amorphous SiO2 with 4.1 OH per nm², reaction [C11H19O2]* + Hf(NMe2)4 → NMe2* + [C11H19O2]Hf(NMe2)3* (Hf(NMe2)4 = tetrakis(dimethylamido)hafnium) at a full inhibitor layer of 2,2,6,6-tetramethyl-3,5-heptanedione (enol) (bound by Hthd + OH* → C11H19O2* + H2O; 1.4 per nm²), less one molecule per cell,, 1.45 nm² cell / r2SCAN+rVV10 (remark: not checked against measurements; one patch of a glass that a learned potential made; the slab has a lower form) / reaction energy from the separated reactants to the adsorbed products: 0.76 eV
conversion of adsorbed CH3C(C)C(CH)CH3 and adsorbed oxygen into adsorbed CH3C(C)C(C)CH3 and adsorbed OH on Ru(10-11) / optB88-vdW//rev-vdW-DF2 (remark: not checked against measurements) / Δ_rE for separately adsorbed species: 0.09 eV
elementary step SiCl2CH2CHCH2* → SiClCH2CHCH2* + Cl* at the Co/Si-terminated (100) surface of CoSi / r2SCAN+rVV10//rev-vdW-DF2 (remark: not checked against measurements; the slab's lower magnetic state isn't used) / Δ_rE for separately adsorbed species: -0.13 eV
the reaction MoCp(CO)2(NO)* + O* → MoCp(CO)(NO)* + CO2* on Mo(110) / RPBE//rev-vdW-DF2 (remark: this method puts whole depositions too far uphill) / Δ_rE for separately adsorbed species: 1.40 eV
bare W(110), reaction Hf(MeCp)2Me(OMe) → Hf(MeCp)2(OMe)* + Me* (Hf(MeCp)2Me(OMe) = methoxo(methyl)bis(methylcyclopentadienyl)hafnium) at a full inhibitor layer of ethanol (bound by EtOH → C2H5O* + ½ H2; 6.7 per nm²), 1.48 nm² cell / optB88-vdW//r2SCAN+rVV10 (remark: not checked against measurements; a product has no bond to the surface, and might desorb; the inhibitors move aside, over an unknown barrier) / reaction energy from the separated reactants to the adsorbed products: 0.45 eV
surface reaction cyclo[CH2CH2CHCHCH](ads) → CpH(ads) + H(ads) on Mo3Si(110) with Si termination / optB88-vdW//rev-vdW-DF2 (remark: not checked against measurements) / Δ_rE for separately adsorbed species: 0.43 eV
amorphous Si3N4 with surface densities of 4.3 NH2 and 4.3 NH per nm², reaction NH2* + toluidine → C7H8N* + NH3 (toluidine = p-toluidine), 1.16 nm² of surface per supercell / ωB97M-V//r2SCAN+rVV10 (remark: not checked against measurements; its edge-sharing tetrahedra may be unusually reactive; one patch of a glass that a learned potential made; the slab has a lower form) / reaction energy from the separated reactants to the adsorbed products: -0.83 eV / net reaction energy with reactants and products at infinite separation: -0.33 eV / energy required to desorb the gaseous product: 0.50 eV
conversion of adsorbed CHCHC and adsorbed oxygen into adsorbed CCHC and adsorbed OH on Rh(111) / r2SCAN+rVV10//rev-vdW-DF2 (remark: not checked against measurements; the slab's lower magnetic state isn't used) / Δ_rE for separately adsorbed species: 0.48 eV
Ir(CH2CHCH2)3(ads) → Ir(CH2CHCH2)2(ads) + CH2CHCH2(ads) on Ir(211) / r2SCAN+rVV10//rev-vdW-DF2 (remark: this method puts whole depositions too far uphill) / Δ_rE for separately adsorbed species: -1.48 eV
elementary step MoF6(ads) + H(ads) → MoF5(ads) + HF(ads) on the Si-terminated (110) surface of Mo5Si3 / r2SCAN+rVV10//rev-vdW-DF2 (remark: this method puts whole depositions too far uphill) / Δ_rE for separately adsorbed species: 0.47 eV
bond cleavage in CH3CCH* yielding CH2CCH* + H* on ε-TaN(10-11) terminated by N atoms / optB88-vdW//rev-vdW-DF2 (remark: not checked against measurements) / Δ_rE for separately adsorbed species: -0.83 eV
the reaction AlI4* → AlI3* + I* on Al-terminated θ-CuAl2(001) / optB88-vdW//rev-vdW-DF2 (remark: this method puts whole depositions too far uphill; an adsorbate has partly split) / Δ_rE for separately adsorbed species: -0.01 eV